compound, case, functional, remark, "log10 D_defect (cm²/s) at 300 °C, ⊥ [010]", "decimal logarithm of the thickness-weighted surface mass diffusivity δD in cm³/s at 100 °C, across [010], in the stoichiometric crystal", "decimal logarithm of the thickness-weighted surface mass diffusivity δD in cm³/s at 300 °C, across [010], in the stoichiometric crystal", "decimal logarithm of the thickness-weighted surface mass diffusivity δD in cm³/s at 400 °C, across [010], in the stoichiometric crystal"
La adatom on the Si-terminated LaSi2(101) surface (ThSi2 structure), "surface reconstructed within the as-cleaved cell, lowest-energy structure found", r2SCAN + transition-state theory with r2SCAN vibrations, this method missed its lab check on pure metals' adatoms; its lowest form is La on Si's site plus Si adatom; a lower path may exist; uses lower magnetic states in which it wasn't relaxed; this form of the face wouldn't be stable in equilibrium, -12.1, -41.0, -30.1, -27.1